AsGa4Sb3 (Cm, no. 8), neutral gallium vacancy defect (Vac_{Ga}) (site 1 of 6), 32-atom supercell, referenced to the pure elements
functional: HSE06 hybrid DFT
remark: doubtful: it includes the strain energy of another functional's geometry
E_form: 2.99 eV

CsGaBr4 (Pnma), (100) surface, 12.2 Å film
functional: DFT (PBEsol)
electron affinity χ: 3.36 eV

copper zinc silicon sulfide (Pmn21, no. 31), iodine at the sulfur position (I_{S}) (site 1 of 3), doped with 3.12% iodine
functional: DFT-LDA
remark: doubtful: the moment doesn't fit the electron count, so bands are partly filled on this k-mesh
net spin magnetic moment per cell: 0.750 Bohr magnetons
largest on-site spin moment: 0.359 Bohr magnetons

AlGaRb2SSe3 (P1, no. 1)
functional: HSE06 hybrid DFT
Rb2Al2Se3S–Rb2Ga2Se3S mixing energy (P1 endmembers as reference): 1.395 meV/atom

AuBi2Pd3Sb6(0001) surface (R-3, no. 148), 7.4 Å thick
functional: r2SCAN+SOC
work function Φ: 4.02 eV

Au2CaIn (P63/mmc, no. 194), zinc at the indium position (Zn_{In}), sublattice concentration 1/8
functional: r2SCAN meta-GGA
density of states within about 0.4 eV of the Fermi energy: 0.377 states/eV per atom

orthorhombic antiperovskite Ba3OSi(001) surface, 14.8 Å thick
functional: r2SCAN meta-GGA
electron affinity χ: 1.33 eV

Hg8SeTe7 (P-42m, no. 111)
functional: HSE06 hybrid DFT
theoretical gap between the highest occupied and lowest unoccupied levels: 0.047 eV

In3S6Sc (P21/m, no. 11)
functional: DFT (PBEsol)
electron effective mass: 0.18 m₀

Mg6Y2Zr (P6/mmm, no. 191), neutral interstitial hydrogen (H_{i}), 27-atom supercell, referenced to the pure elements
functional: PET-OMat-S (machine-learned potential)
E_form: -0.58 eV

Sc5AlN6 (P-3m1), Y substituting for Sc (site 3 of 3), 1 in 20
functional: DFT (PBEsol)
theoretical gap between the highest occupied and lowest unoccupied levels: 0.000 eV

AgCu4Al2 (I4/mmm), (100) surface, 4.5 Å film
functional: HSE06 hybrid DFT
theoretical energy band gap: 0.00 eV

AsFrZn (P-6m2, no. 187)
functional: HSE06 hybrid DFT
formation energy from the elements: -0.45 eV per atom

Ba2CuSr2 (P4/mmm, no. 123), gold at the copper position (Au_{Cu}), doped with 12.5% gold
functional: r2SCAN meta-GGA
a-axis lattice constant: 6.278 Å
length of lattice vector c: 6.407 Å
⟨dNN⟩ (dopant site, 6-fold coordination): 3.174 Å
lattice volume change on a per-atom basis: 0.210 %

CdO7PbTa2 (Imma, no. 74)
functional: MACE-MPA-0+D3(BJ) (machine-learned potential)
cell volume per atom: 13.6 Å3/atom

rubidium indium molybdate (P-3m1, no. 164), fluorine at the oxygen position (F_{O}) (1-fold site), sublattice concentration 1/24
functional: DFT-LDA
theoretical width of the largest electronic gap close to EF: 3.160 eV
theoretical gap between the highest occupied and lowest unoccupied levels: 0.665 eV